{"formula": "(100)-oriented Ga₄Co₉Nd surface", "sg": "I4/mcm", "xc": "r2SCAN", "surface formation energy [J/m^2]": 1.77}
{"formula": "(101̄1)-oriented SnNb₂CP₆O₂₄ surface", "sg": "R3", "xc": "r2SCAN", "remark": "may be polar", "surface formation energy [J/m^2]": 0.73}
{"formula": "MnCo", "sg": "P4/mmm", "case": "(101) surface", "xc": "r2SCAN", "surface formation energy [J/m^2]": 2.27}
{"formula": "(131)-oriented monoclinic Nb₆C₅ surface", "xc": "r2SCAN", "surface formation energy [J/m^2]": 1.90}
{"formula": "(221)-oriented ordered V₃Ge₀.₅Si₀.₅ surface", "sg": "Pm3̄", "xc": "r2SCAN", "surface formation energy [J/m^2]": 2.48}
{"formula": "(105)-oriented Ni₂LuGe₂ surface", "sg": "I4/mmm", "case": "NSP calculation", "xc": "r2SCAN", "surface formation energy [J/m^2]": 1.33}
{"formula": "(110)-oriented Pr₇LaCs₂₄O₂₄ surface", "sg": "Cm", "xc": "r2SCAN", "surface formation energy [J/m^2]": 0.21}
{"formula": "Y5Ga2Sb2", "sg": "Cmce", "case": "(100) surface", "xc": "r2SCAN", "surface formation energy [J/m^2]": 0.71}
{"formula": "(001)-oriented σ-Pt₄Ta₁₁ surface", "xc": "r2SCAN", "surface formation energy [J/m^2]": 2.75}
{"formula": "Ag2ZnSnS4", "sg": "I-42m", "case": "(001) surface", "xc": "r2SCAN", "remark": "may be polar", "surface formation energy [J/m^2]": 1.14}
{"formula": "(202̄1)-oriented AlZr₄N₂ surface", "sg": "P6₃/mmc", "xc": "r2SCAN", "surface formation energy [J/m^2]": 1.79}
{"formula": "MgHf2Ni9", "sg": "P4/mmm", "case": "(001) surface", "xc": "r2SCAN", "surface formation energy [J/m^2]": 1.98}
{"formula": "(100)-oriented Sc₂CaS₄ surface", "sg": "Pnma", "xc": "r2SCAN", "surface formation energy [J/m^2]": 0.59}
{"formula": "(021)-oriented W₈YBa₇O₃₂ surface", "sg": "C2", "xc": "r2SCAN", "surface formation energy [J/m^2]": 0.54}
{"formula": "Sr2FeIrO6", "sg": "P-1", "case": "(100) surface", "xc": "r2SCAN", "surface formation energy [J/m^2]": 1.32}
{"formula": "(023)-oriented RuLa₁₆O₁₆Se₃S₈ surface", "sg": "Cm", "xc": "r2SCAN", "surface formation energy [J/m^2]": 0.73}
{"formula": "(111̄)-oriented Mg₄SiS₆ surface", "sg": "Cc", "xc": "r2SCAN", "surface formation energy [J/m^2]": 0.51}
{"formula": "NbN", "sg": "P-62m", "case": "(10-11) surface", "xc": "r2SCAN", "surface formation energy [J/m^2]": 2.42}
{"formula": "(311̄)-oriented Sn₂Cd₂Sb₃P surface", "sg": "C2", "xc": "r2SCAN", "surface formation energy [J/m^2]": 0.44}
{"formula": "Co2ZnSi", "sg": "Fm-3m", "case": "(110) surface, no spin", "xc": "PBEsol", "surface formation energy [J/m^2]": 1.89}
{"formula": "(310)-oriented CrLa₂O₆ surface", "sg": "C2/c", "case": "NSP calculation", "xc": "r2SCAN", "surface formation energy [J/m^2]": 0.60}
{"formula": "(110)-oriented NiFeV₆ surface", "sg": "Pm3̄", "xc": "r2SCAN", "surface formation energy [J/m^2]": 3.04}
{"formula": "(201)-oriented Al₂Ca₃As₄ surface", "sg": "C2/c", "xc": "r²SCAN+rVV10", "remark": "may be polar", "surface formation energy [J/m^2]": 0.89}
{"formula": "BaAu2Ga2", "sg": "Pnma", "case": "(013) surface", "xc": "r2SCAN", "surface formation energy [J/m^2]": 0.74}
{"formula": "(111̄)-oriented InHg₂AgS₄ surface", "sg": "Cm", "xc": "r²SCAN+rVV10", "surface formation energy [J/m^2]": 0.39}
{"formula": "(100)-oriented Ga₂Ag₆Ca surface", "sg": "P4/mmm", "xc": "r2SCAN", "surface formation energy [J/m^2]": 0.98}
{"formula": "(312̄)-oriented ordered Ba₀.₂Sr₀.₈O surface", "sg": "C2/m", "xc": "r2SCAN", "surface formation energy [J/m^2]": 0.55}
{"formula": "(201̄)-oriented Ir₃Ru₂ surface", "sg": "C2/c", "xc": "r2SCAN", "surface formation energy [J/m^2]": 2.63}
{"formula": "(101̄1)-oriented Ga₃Ti₂Zr₃ surface", "sg": "P6₃/mcm", "xc": "r²SCAN+rVV10", "surface formation energy [J/m^2]": 2.18}
{"formula": "(120)-oriented Al₄ZnBa₃ surface", "sg": "Pmmn", "xc": "r2SCAN", "surface formation energy [J/m^2]": 0.63}
{"formula": "Fe2GeO5", "sg": "P-1", "case": "(010) surface", "xc": "r2SCAN", "surface formation energy [J/m^2]": 0.94}
{"formula": "(111̄)-oriented Mo₂La₅O₁₂ surface", "sg": "C2/m", "xc": "r2SCAN", "surface formation energy [J/m^2]": 0.96}